Computed values

1. cubic Y2O3 (Ia-3), Cu on Y's site, charge +1, spin 1/2, on the Y site with 6 O at a mean 2.28 Å, about C1 symmetry, nucleus: Y with 6 O at 2.21 to 2.44 Å, 2.33 Å from the atom with the most spin: HSE (remark: hardly checked against measurements for such a metal; the isotropic part lacks core polarization) smallest-magnitude principal component of A(⁸⁹Y) 5.68 MHz, intermediate-magnitude principal component of A(⁸⁹Y) 5.94 MHz, largest-magnitude principal component of A(⁸⁹Y) 6.38 MHz
2. elementary step CH2F2* + * → CHF2* + H* on Rh(100): RPBE//rev-vdW-DF2 (remark: not checked against measurements) reaction energy with each species adsorbed separately 0.04 eV
3. diamond cubic Si (Fd-3m), Cl in an interstitial position next to As on a lattice site, spin state with total moment 1 μB for defect charge +1 and 0 μB for defect charge 0, metastable form of the defect at charge 0: DD-r2SCAN (remark: one charge is never the lowest (negative U); such values missed their lab check) structural relaxation energy of the q = +1 state from the atomic positions of the q = 0 state 0.31 eV, structural relaxation energy of the q = 0 state from the atomic positions of the q = +1 state 0.20 eV
4. N dangling bond (backed by two Si) with added CH3 near the interface of Si4O5N2 on Si(001), 4.5 Å into the a-Si4O5N2 from interface 2: HSE (remark: one site in one model; the site was built around H, so may be tight; a lower structure may be missing; not checked against measurements) E_B vs. free CH3 radical, positive if bound, constant charge 0 3.63 eV, binding energy (bound if positive) w.r.t. the free CH3 radical, p-type limit with E_F at the VBM of Si 3.29 eV, binding energy (positive if bound) relative to a free CH3 radical, Fermi level at mid-gap of Si 2.72 eV, E_b relative to an isolated CH3 radical (positive if bound), E_F at the conduction-band minimum of Si 2.16 eV
5. 4H-SiC (space group P6₃mc) in which Pb replaces 2.78% of the C atoms (1.3×10²¹ cm⁻³), neutral impurity under periodic boundary conditions, hexagonal-layer site surrounded by 4 Si, site-symmetry group 3m, cell held at the undoped r2SCAN lattice, without spin-orbit coupling: HSE06 on r2SCAN geometries (remark: not checked against measurements; another form is close in energy, and other methods may prefer it; other states lie between the host-like edges) calculated E_g between filled and empty bands (doped supercell, sampled k-points) 1.416 eV
6. Si2CN4 (Aea2), vanadium on the C site: DD-RSH-CAM (remark: a charge may not be stable; this method missed its lab check on levels) zero-phonon transition energy for hole capture by the q = -1 defect 4.88 eV, lattice relaxation energy for hole capture by the -1 charge state 1.93 eV, average vibrational quantum for hole capture by a center of charge -1 100 meV, lower limit of the Huang-Rhys parameter for hole capture at q = -1 19.4, classical hole capture barrier from the configuration coordinate diagram (initial charge -1) 1.12 eV, vertical emission energy for radiative hole capture by the -1 state 2.95 eV
7. amorphous oxide with a metal composition of In:Ga:Zn = 1:2:1, O atom (bonded to 1 In and 2 Ga at 1.86 to 2.14 Å), pristine, quenched model 6: r2SCAN with semicore states (remark: such values missed their lab check; a learned potential made the glass) ¹⁷O quadrupolar coupling constant C_Q 5.45 MHz
8. zinc-blende GaAs, vacant As site next to Zn on the Ga site, charge +2, atom: As with 1 Zn at 2.38 Å and 3 Ga at 2.43 to 2.46 Å, 2.4 Å from the defect: r2SCAN ΔSCF (remark: such values missed their lab check; one k-point can split like atoms by about 0.3 eV) As 3d core-level shift relative to the perfect crystal 0.19 eV, initial-state component of the arsenic 3d XPS chemical shift, referenced to the defect-free host 0.17 eV, final-state term of the As 3d CLS (referenced to the defect-free bulk) 0.02 eV